Calculated properties

| Crystal | System | Theory | Remark | Site-averaged lanthanum effective coordination number | Average La–ligand distance in the first coordination shell [Å] | Average Bader charge of La [e] | Mean number of cations bound to F | Average F–ligand distance in the first coordination shell [Å] | Average Bader charge of F [e] |
|---|---|---|---|---|---|---|---|---|---|
| polar o-phase (Pca21) Hf₀.₅Zr₀.₅O₂ (100) film with 6 layers of metal ions and vacuum on both sides | polar axis c, Hf and Zr in alternate planes, 1×2 cell, bare, doped with 1 La for Hf and 1 F for O per 51 Å² cell, dopants in the second cation layer at the face with the lower vacuum level before doping | r2SCAN+rVV10 | not checked against measurements | 6.5 | 2.367 | 2.16 | 3 | 2.350 | -0.82 |